the reaction 2 Ni(CH2CHCH2)2(g) + SiH3CH3(g) → Ni2Si(s) + 7/2 CH3CHCH2(g) + 1/2 CH2CCH2(g) + CH3(g); RPBE//rev-vdW-DF2 (remark: this method missed its lab check, putting depositions too far uphill); electronic reaction energy: -1.97 eV; reaction free energy with each gas at 1 bar (200 °C): -3.55 eV; reaction free energy with each gas at 1 bar (300 °C): -3.89 eV; reaction free energy with each gas at 1 bar (400 °C): -4.24 eV
reaction Ru(C6H6)(chd)(g) + AlCl3(g) + 1/2 H2(g) → RuAl(s) + 2 C6H6(g) + 3 HCl(g), chd: 1,3-cyclohexadiene; RPBE//rev-vdW-DF2 (remark: this method missed its lab check, putting depositions too far uphill); electronic reaction energy: 0.29 eV; reaction free energy with each gas at 1 bar (200 °C): -1.54 eV; reaction free energy with each gas at 1 bar (300 °C): -1.88 eV; reaction free energy with each gas at 1 bar (400 °C): -2.22 eV
reaction NiCp(NO)(g) + 2 SiH3N(CH3)2(g) → NiSi2(s) + CpH(g) + 2 CH3NCH2(g) + 7/2 H2(g) + NO(g); optB88-vdW//rev-vdW-DF2 (remark: this method missed its lab check, putting depositions too far uphill); electronic reaction energy: 2.77 eV; reaction free energy with each gas at 1 bar (200 °C): -0.41 eV; reaction free energy with each gas at 1 bar (300 °C): -0.97 eV; reaction free energy with each gas at 1 bar (400 °C): -1.55 eV
reaction Ru(dmpd)2(g) + 7 HCHO(g) → Ru(s) + 7 C2H2(g) + 7 CO(g) + 11 H2(g), dmpd: 2,4-dimethylpentadienyl; optB88-vdW//rev-vdW-DF2 (remark: this method missed its lab check, putting depositions too far uphill); electronic reaction energy: 19.64 eV; reaction free energy with each gas at 1 bar (200 °C): 5.45 eV; reaction free energy with each gas at 1 bar (300 °C): 3.04 eV; reaction free energy with each gas at 1 bar (400 °C): 0.61 eV
reaction 20 CuAl2(s) + [Al(N(CH3)2)3]2(g) → 4 Al4C3(s) + 20 CuAl(s) + 6 AlN(s) + 18 H2(g); RPBE//rev-vdW-DF2 (remark: this method missed its lab check, putting depositions too far uphill); electronic reaction energy: -7.73 eV; reaction free energy with each gas at 1 bar (200 °C): -19.67 eV; reaction free energy with each gas at 1 bar (300 °C): -21.30 eV; reaction free energy with each gas at 1 bar (400 °C): -22.96 eV
reaction Rh(acac)3(g) + 9 NH3(g) → Rh(s) + 9 HCN(g) + 6 CO(g) + 39/2 H2(g), acac: acetylacetonate; rev-vdW-DF2 (remark: this method missed its lab check, putting depositions too far uphill); electronic reaction energy: 28.69 eV; reaction free energy with each gas at 1 bar (200 °C): 7.61 eV; reaction free energy with each gas at 1 bar (300 °C): 4.23 eV; reaction free energy with each gas at 1 bar (400 °C): 0.82 eV
reaction TiCl4(g) + 7/3 Al(CH3)3(g) + 7/2 H2(g) → TiAl(s) + 4/3 AlCl3(g) + 7 CH4(g); r²SCAN+rVV10//rev-vdW-DF2 (remark: this method missed its lab check, putting depositions too far uphill); electronic reaction energy: -5.12 eV; reaction free energy with each gas at 1 bar (200 °C): -4.79 eV; reaction free energy with each gas at 1 bar (300 °C): -4.84 eV; reaction free energy with each gas at 1 bar (400 °C): -4.86 eV
reaction Ir(CH2CHCH2)(CO)3(g) → Ir(s) + CH2CCH2(g) + 3 CO(g) + 1/2 H2(g); rev-vdW-DF2 (remark: this method missed its lab check, putting depositions too far uphill); electronic reaction energy: 3.26 eV; reaction free energy with each gas at 1 bar (200 °C): 0.56 eV; reaction free energy with each gas at 1 bar (300 °C): 0.07 eV; reaction free energy with each gas at 1 bar (400 °C): -0.42 eV
the reaction 2 Al(CH3CH(CH2)CH3)3(g) + 1/2 [RhCl(PF3)2]2(g) → RhAl(s) + Al(CH3CH(CH2)CH3)2Cl(g) + 4 CH3C(CH2)CH3(g) + 2 PF3(g) + 2 H2(g); r²SCAN+rVV10//rev-vdW-DF2 (remark: this method missed its lab check, putting depositions too far uphill); electronic reaction energy: 1.20 eV; reaction free energy with each gas at 1 bar (200 °C): -4.23 eV; reaction free energy with each gas at 1 bar (300 °C): -5.21 eV; reaction free energy with each gas at 1 bar (400 °C): -6.18 eV
the reaction Mo(C6H6)(CO)3(g) + 6 HCOOH(g) → Mo(s) + 15 CO(g) + 9 H2(g); rev-vdW-DF2 (remark: this method missed its lab check, putting depositions too far uphill); electronic reaction energy: 17.18 eV; reaction free energy with each gas at 1 bar (200 °C): 3.18 eV; reaction free energy with each gas at 1 bar (300 °C): 0.79 eV; reaction free energy with each gas at 1 bar (400 °C): -1.60 eV
reaction PtCl2(CO)2(g) + 2 SiH3N(CH3)2(g) → PtSi(s) + 2 CH3NCH2(g) + SiCl2(g) + 2 CO(g) + 4 H2(g); r²SCAN+rVV10//rev-vdW-DF2 (remark: this method missed its lab check, putting depositions too far uphill); electronic reaction energy: 2.99 eV; reaction free energy with each gas at 1 bar (200 °C): -1.36 eV; reaction free energy with each gas at 1 bar (300 °C): -2.13 eV; reaction free energy with each gas at 1 bar (400 °C): -2.91 eV
NbSi2(s) formation via NbF5(g) + 13/4 SiH2Cl2(g) → NbSi2(s) + 5/4 SiF4(g) + 13/2 HCl(g); RPBE//rev-vdW-DF2 (remark: this method missed its lab check, putting depositions too far uphill); electronic reaction energy: 1.89 eV; reaction free energy with each gas at 1 bar (200 °C): 0.04 eV; reaction free energy with each gas at 1 bar (300 °C): -0.33 eV; reaction free energy with each gas at 1 bar (400 °C): -0.70 eV